{"formula": "zb-AlN:Mg,Hf with Mg on 4.17% and Hf on 4.17% of cation sites", "case": "stress-free, one quasi-random Al44Mg2Hf2N48 cell", "xc": "PBEsol", "remark": "not checked against measurements", "relative energy (wurtzite phase = 0) [meV per formula unit]": 61.1}
{"formula": "rock-salt ZnO doped with 16.7 at.% Mg (cation basis)", "case": "stress-free, one quasi-random Zn40Mg8O48 cell", "xc": "LDA", "remark": "the same calculation in r2SCAN+rVV10 missed its lab check", "relative energy (wurtzite phase = 0) [meV per formula unit]": 134.5}
{"formula": "In-substituted Al0.67Sc0.33N in the layered hexagonal phase, kept flat, with In at 4.17% cation-site occupancy", "case": "stress-free, one quasi-random Al30Sc16In2N48 cell", "xc": "r²SCAN", "remark": "not checked against measurements", "relative energy (wurtzite phase = 0) [meV per formula unit]": 100.7}
{"formula": "La-substituted Al0.75Sc0.25N in the layered hexagonal phase, kept flat, with La at 8.33% cation-site occupancy", "case": "stress-free, one quasi-random Al32Sc12La4N48 cell", "xc": "r²SCAN", "remark": "not checked against measurements", "relative energy (wurtzite phase = 0) [meV per formula unit]": 188.4}
{"formula": "(Mg, Zr) co-doped layered hexagonal GaN with 16.7% Mg and 16.7% Zr on the cation sites, layers held flat", "case": "stress-free, one quasi-random Ga32Mg8Zr8N48 cell", "xc": "r²SCAN", "remark": "not checked against measurements", "relative energy (wurtzite phase = 0) [meV per formula unit]": 239.1}
{"formula": "rock salt AlN with Ge on 6.25% of the cation sites and compensating vacancies on 2.08% of the cation sites", "case": "stress-free, one quasi-random Al44Ge3N48 cell", "xc": "HSE06 on r2SCAN+rVV10 geometries", "remark": "the same calculation in r2SCAN+rVV10 missed its lab check", "relative energy (wurtzite phase = 0) [meV per formula unit]": 307.1}
{"formula": "rock salt Al0.75Sc0.25N with Zn on 2.08% of the cation sites and O on 2.08% of the anion sites", "case": "stress-free, one quasi-random Al35Sc12ZnN47O cell", "xc": "HSE06 on r2SCAN+rVV10 geometries", "remark": "the same calculation in r2SCAN+rVV10 missed its lab check", "relative energy (wurtzite phase = 0) [meV per formula unit]": 170.4}
{"formula": "nonpolar layered hexagonal Al0.75Sc0.25N in which the layers are held flat, beryllium substitutes for 18.8% of the cations and 6.25% of the nitrogen sites are left empty to compensate", "case": "stress-free, one quasi-random Al27Sc12Be9N45 cell", "xc": "r2SCAN+rVV10", "remark": "not checked against measurements", "relative energy (wurtzite phase = 0) [meV per formula unit]": 78.1}
{"formula": "zinc blende AlN with In on 25% of the cation sites", "case": "stress-free, one quasi-random Al36In12N48 cell", "xc": "r²SCAN", "remark": "not checked against measurements", "relative energy (wurtzite phase = 0) [meV per formula unit]": 37.5}
{"formula": "rock salt ZnO with uncompensated vacancies on 2.08% of the O sites", "case": "stress-free, Zn48O47 cell", "xc": "HSE06 on r2SCAN+rVV10 geometries", "remark": "the same calculation in r2SCAN+rVV10 missed its lab check", "relative energy (wurtzite phase = 0) [meV per formula unit]": 270.5}
{"formula": "cubic zinc-blende AlN with 16.7% of the cations substituted by Yb", "case": "stress-free, one quasi-random Al40Yb8N48 cell", "xc": "r²SCAN", "remark": "not checked against measurements", "relative energy (wurtzite phase = 0) [meV per formula unit]": 79.1}
{"formula": "zb-GaN:Mg,Nb with Mg on 4.17% and Nb on 2.08% of cation sites", "case": "stress-free, one quasi-random Ga45Mg2NbN48 cell", "xc": "LDA", "remark": "not checked against measurements", "relative energy (wurtzite phase = 0) [meV per formula unit]": 22.5}
{"formula": "La-doped AlN in the planar-constrained layered hexagonal phase (16.7% cation substitution, dopants sequentially filling neighboring (0001) planes)", "case": "stress-free, Al40La8N48 cell", "xc": "r2SCAN+rVV10", "remark": "not checked against measurements", "relative energy (wurtzite phase = 0) [meV per formula unit]": 388.8}
{"formula": "cubic zinc-blende AlN with 12.5% of the cations substituted by Sc", "case": "stress-free, one quasi-random Al42Sc6N48 cell", "xc": "r2SCAN+rVV10", "remark": "not checked against measurements", "relative energy (wurtzite phase = 0) [meV per formula unit]": 67.2}
{"formula": "Cr-substituted AlN in the layered hexagonal phase, kept flat, with Cr at 16.7% cation-site occupancy", "case": "stress-free, one quasi-random Al40Cr8N48 cell", "xc": "r2SCAN+rVV10", "remark": "not checked against measurements; an electronic state is unsure", "relative energy (wurtzite phase = 0) [meV per formula unit]": 92.8}
{"formula": "La-substituted Al0.67Sc0.33N in the layered hexagonal phase, kept flat, with La at 2.08% cation-site occupancy", "case": "stress-free, one quasi-random Al31Sc16LaN48 cell", "xc": "r2SCAN+rVV10", "remark": "not checked against measurements", "relative energy (wurtzite phase = 0) [meV per formula unit]": 101.0}